Calculated properties

r2SCAN gives La4In2O (space group I4/mmm) a shear modulus G of 26.4 GPa, a Young's modulus E of 68.4 GPa, a Poisson ratio of 0.30, a mass density of 6.27 g/cm^3, a bulk modulus B of 55.3 GPa and an elastic anisotropy (universal index) of 0.54.
r2SCAN gives Pd3In8Ga (space group Pm-3m) a R at λ = 450 nm of 75 %, a R at λ = 550 nm of 73 %, a R at λ = 633 nm of 71 % and a R at λ = 650 nm of 70 %.
r2SCAN gives Al$_3$CaNi (space group I4mm) a computed band gap E$_g$ of 0.00 eV.
r2SCAN+rVV10 gives F$_5$P (space group P6$_3$/mmc) an energy above hull (E$_{hull}$) of 0.0 meV per atom, an atomisation energy per atom of 4.16 eV/atom and a mass density of 2.80 g/cm^3.
r2SCAN predicts that GaGeLa$_2$ (space group P2$_1$/m) has an electric field gradient V$_{zz}$ at Ga of -6.13 ×10²¹ V/m², an EFG asymmetry parameter η at the Ga site of 0.87, a size of the Ga NMR quadrupolar coupling C$_Q$ of 25.3 MHz, a frequency of the uppermost Ga NQR line of 14.2 MHz, an electric field gradient V$_{zz}$ at Ge of -5.70 ×10²¹ V/m² and an EFG asymmetry parameter η at the Ge site of 0.67.
r2SCAN predicts that AgO$_6$WZn$_2$ (space group P1) has an average Bader volume per Ag atom of 16.7 Å^3, an average Bader volume per Zn atom of 10.2 Å^3, an average Bader volume per W atom of 8.8 Å^3 and an average Bader volume per O atom of 12.7 Å^3.
r2SCAN gives B$_2$GeLa$_2$O$_8$ (space group Pbcn) a bulk-to-shear modulus ratio of 2.03, a speed of sound (longitudinal) of 6.38 km/s, a shear-wave speed c$_s$ of 3.48 km/s, a mean sound speed of 3.88 km/s, a Debye temperature of 508 K and a glass limit of κ$_{lat}$ of 1.4 W/m·K.
r2SCAN gives YZrAu4 (space group P4/mmm) a shortest Au–Au bond length of 2.86 Å, a minimum zirconium–gold bond distance d$_{min}$ of 2.91 Å and a minimum yttrium–gold bond distance d$_{min}$ of 3.01 Å.